DFT results

crystal & symmetry & system & functional & remark & formation energy [eV] \\
\hline
trigonal MoSe3TeW & P3m1 & neutral antisite Se on the Te sublattice (SeTe), 24-site supercell, all Δμ = 0 relative to the elemental phases & PBE+D3(BJ) & - & -0.7 \\
monoclinic Hg2S2Se3Zn3 & Cm & neutral missing Se atom (VSe) (next to 1 Hg and 3 Zn), 30-site supercell, all Δμ = 0 relative to the elemental phases & MACE-MPA-0 (machine-learned potential) & - & 2.3 \\
triclinic Pt4S4Se3Te & P1 & neutral antisite Se on the Pt sublattice (SePt) (next to 4 S and 2 Se), 24-site supercell, all Δμ = 0 relative to the elemental phases & SevenNet-l3i5 (machine-learned potential) & doubtful: it includes the strain energy of another functional's geometry & 1.7 \\
trigonal MoS3SeW & P3m1 & neutral antisite S on the Mo sublattice (SMo) (next to 6 S), 36-site supercell, all Δμ = 0 relative to the elemental phases & DFT-PBE & doubtful: it includes the strain energy of another functional's geometry & 6.1 \\
tetragonal tungsten hemiboride & I4/mcm & neutral missing W atom (VW), 24-atom supercell, W-rich conditions & vdW-DF-cx & doubtful: it includes the strain energy of another functional's geometry & 2.8 \\
Zr2TiN3 & P2/m & neutral C interstitial, 24-atom cell, from the pure elements & DFT-PBEsol & - & 3.7 \\
AlCl4Cr3O4 & - & neutral missing O atom (VO) (next to 4 Cr) in a sheet, 24-site supercell, all Δμ = 0 relative to the elemental phases & DFT (LDA) & doubtful: it includes the strain energy of another functional's geometry & 5.3 \\
tetragonal AuCl3Cs perovskite & I4/mmm & neutral missing Cs atom (VCs), 30-site supercell, all Δμ = 0 relative to the elemental phases & DFT-PBEsol & - & 4.7 \\
cubic InLi & Pm-3m & neutral missing In atom (VIn), 32-atom supercell, In-rich conditions & SevenNet-l3i5 (machine-learned potential) & - & 0.7 \\
tetragonal C5Si4Sn & I-4 & neutral missing Si atom (VSi), 30-site supercell, all Δμ = 0 relative to the elemental phases & SevenNet-l3i5+D3(BJ) (machine-learned potential) & - & 7.2 \\
tetragonal GeN8Si5 & I-4 & neutral antisite Ge on the Si sublattice (GeSi) (site 2 of 2), 28-site supercell, all Δμ = 0 relative to the elemental phases & SevenNet-l3i5 (machine-learned potential) & - & 2.5 \\
orthorhombic MoSi6W2 & C222 & neutral antisite W on the Si sublattice (WSi) (next to 3 Mo, 5 Si and 2 W), 36-site supercell, all Δμ = 0 relative to the elemental phases & DFT-PBE & - & 3.1 \\
GeBi4Te7 & P-3m1 & neutral Bi vacancy (site 1 of 2), 36-atom cell, from the pure elements & DFT-r2SCAN & doubtful: it includes the strain energy of another functional's geometry & 2.7 \\
hexagonal Cd5Cu2 & P6_3/mmc & neutral missing Cu atom (VCu) (12-fold site), 28-atom supercell, Cd-rich conditions & vdW-DF & doubtful: it includes the strain energy of another functional's geometry & 0.3 \\
monoclinic CaF4Zn & C2/c & neutral Cu interstitial defect (Cu(i)), 24-site supercell, all Δμ = 0 relative to the elemental phases & DFT-PBEsol & doubtful: it relaxed to a cell whose proportions differ from the given one's by over 8% & 4.4 \\
PbTi3O8 & Cmmm & neutral O vacancy (next to 1 O, 1 Pb and 2 Ti), 24-atom cell, from the pure elements & SevenNet-l3i5 (machine-learned potential) & - & 1.3 \\
monoclinic AlN4Sc3 & C2/m & neutral missing N atom (VN) (next to 2 Al and 4 Sc), 48-site supercell, all Δμ = 0 relative to the elemental phases & DFT-PBEsol & - & 3.2 \\
Hf2NbCN2 & P3m1 & neutral Nb vacancy, 24-atom cell, from the pure elements & DFT-PBEsol & - & 3.5 \\
trigonal Ge3SSeTe & P3m1 & neutral missing S atom (VS), 24-site supercell, all Δμ = 0 relative to the elemental phases & DFT-PBEsol & - & 2.4 \\
Heusler GeLiPd2 & Fm-3m & neutral antisite Li on the Pd sublattice (LiPd), 32-site supercell, all Δμ = 0 relative to the elemental phases & rev-vdW-DF2 & doubtful: it includes the strain energy of another functional's geometry & 0.0 \\
HfZr2N3 & Cm & neutral N vacancy (site 6 of 6), 36-atom cell, from the pure elements & DFT-r2SCAN & - & 3.7 \\
trigonal Al6As4PSb & P3m1 & neutral missing As atom (VAs) (site 3 of 4), 48-site supercell, all Δμ = 0 relative to the elemental phases & PET-OMat-S (machine-learned potential) & - & 3.7 \\
cubic scandium mononitride & - & neutral missing Sc atom (VSc), 32-atom supercell, Sc-rich conditions & DFT-PBE & - & 9.1 \\
trigonal STeTi & P3m1 & neutral antisite Te on the Ti sublattice (TeTi), 27-site supercell, all Δμ = 0 relative to the elemental phases & PBE+D3(BJ) & - & 4.3 \\
CdZnS2 & P63mc & neutral S interstitial, 32-atom cell, from the pure elements & BLYP+D3(BJ) & - & 1.2 \\
YSc2GaN4 & R3m & neutral Y-on-Ga antisite, 32-atom cell, from the pure elements & PET-MAD-S 1.6+D3(BJ) (machine-learned potential) & - & -2.5 \\
trigonal C4NbSi3 & P3m1 & neutral antisite Si on the Nb sublattice (SiNb), 32-site supercell, all Δμ = 0 relative to the elemental phases & vdW-DF-C09 & doubtful: it includes the strain energy of another functional's geometry & -0.9 \\
WSeS & C2/m & neutral S-on-Se antisite (site 1 of 2), 24-atom cell, from the pure elements & DFT (LDA) & doubtful: it includes the strain energy of another functional's geometry & -0.8 \\
S2SeTeZr2 & - & neutral missing S atom (VS) (site 2 of 2) in a sheet, 36-site supercell, all Δμ = 0 relative to the elemental phases & DFT-PBE & - & 3.1 \\
SnSi5C6 & P3m1 & neutral Si vacancy (site 1 of 5), 36-atom cell, from the pure elements & AM05 & doubtful: it includes the strain energy of another functional's geometry & 7.5 \\
trigonal Cd3SSeTe & P3m1 & neutral Cd self-interstitial (Cd(i)), 24-atom supercell, -1.5% in-plane biaxial strain, (0001)-oriented in the ordered crystal's frame, pure-element reservoirs & PBEsol+D3(BJ) & doubtful: it includes the strain energy of another functional's geometry & 1.7 \\
tetragonal CsMn2P2 & I4/mmm & neutral missing Cs atom (VCs), 25-site supercell, all Δμ = 0 relative to the elemental phases & DFT-r2SCAN & doubtful: it includes the strain energy of another functional's geometry & 1.4 \\